First-principles data

r2SCAN+U predicts that tetragonal Fr₂MnF₅ in #123 has a mean atoms-in-molecules (AIM) basin volume for Fr of 39.2 Å3, a mean atoms-in-molecules (AIM) basin volume for Mn of 7.6 Å3 and a mean atoms-in-molecules (AIM) basin volume for F of 15.5 Å3. r2SCAN+U gives Na5LiFe2(CO3)2(PO4)2 in Pm a mean atoms-in-molecules (AIM) basin volume for Na of 8.3 Å3, a mean atoms-in-molecules (AIM) basin volume for Li of 3.6 Å3, a mean atoms-in-molecules (AIM) basin volume for Fe of 10.3 Å3, a mean atoms-in-molecules (AIM) basin volume for C of 3.5 Å3, a mean atoms-in-molecules (AIM) basin volume for P of 2.8 Å3 and a mean atoms-in-molecules (AIM) basin volume for O of 15.8 Å3. r2SCAN meta-GGA predicts that Ca2NiCu in P21/m has a mean atoms-in-molecules (AIM) basin volume for Ca of 15.9 Å3, a mean atoms-in-molecules (AIM) basin volume for Ni of 29.6 Å3 and a mean atoms-in-molecules (AIM) basin volume for Cu of 28.6 Å3. r2SCAN meta-GGA predicts that β-Rb₂CO₃ has a mean atoms-in-molecules (AIM) basin volume for Rb of 26.3 Å3, a mean atoms-in-molecules (AIM) basin volume for C of 3.6 Å3 and a mean atoms-in-molecules (AIM) basin volume for O of 17.7 Å3. r2SCAN meta-GGA predicts that cubic TiNbMoCo in #216 has a mean atoms-in-molecules (AIM) basin volume for Ti of 10.1 Å3, a mean atoms-in-molecules (AIM) basin volume for Nb of 14.9 Å3, a mean atoms-in-molecules (AIM) basin volume for Mo of 19.4 Å3 and a mean atoms-in-molecules (AIM) basin volume for Co of 15.6 Å3. r2SCAN+rVV10 predicts that monoclinic Re₂SCl₈ in #12 has a mean atoms-in-molecules (AIM) basin volume for Re of 12.9 Å3, a mean atoms-in-molecules (AIM) basin volume for S of 24.8 Å3 and a mean atoms-in-molecules (AIM) basin volume for Cl of 28.6 Å3. r2SCAN meta-GGA gives orthorhombic Ni₁₂AlB₅ in #71 a mean atoms-in-molecules (AIM) basin volume for Ni of 10.5 Å3, a mean atoms-in-molecules (AIM) basin volume for Al of 4.8 Å3 and a mean atoms-in-molecules (AIM) basin volume for B of 6.8 Å3. r2SCAN meta-GGA predicts that orthorhombic CaMn₂Al₁₀ in #63 has a mean atoms-in-molecules (AIM) basin volume for Ca of 13.4 Å3, a mean atoms-in-molecules (AIM) basin volume for Mn of 21.0 Å3 and a mean atoms-in-molecules (AIM) basin volume for Al of 15.7 Å3. r2SCAN meta-GGA predicts that β-Sr2SiO4 in P21/c has a mean atoms-in-molecules (AIM) basin volume for Sr of 16.4 Å3, a mean atoms-in-molecules (AIM) basin volume for Si of 2.8 Å3 and a mean atoms-in-molecules (AIM) basin volume for O of 15.6 Å3. r2SCAN meta-GGA predicts that monoclinic Sc₆NS₂ in #14 has a mean atoms-in-molecules (AIM) basin volume for Sc of 16.2 Å3, a mean atoms-in-molecules (AIM) basin volume for N of 14.9 Å3 and a mean atoms-in-molecules (AIM) basin volume for S of 25.1 Å3. r2SCAN+rVV10 gives monoclinic MnRuSb₆ in #12 a mean atoms-in-molecules (AIM) basin volume for Mn of 14.0 Å3, a mean atoms-in-molecules (AIM) basin volume for Ru of 19.5 Å3 and a mean atoms-in-molecules (AIM) basin volume for Sb of 28.4 Å3. r2SCAN meta-GGA gives RhIr2Si2 in P-3m1 a mean atoms-in-molecules (AIM) basin volume for Rh of 15.2 Å3, a mean atoms-in-molecules (AIM) basin volume for Ir of 19.7 Å3 and a mean atoms-in-molecules (AIM) basin volume for Si of 7.7 Å3.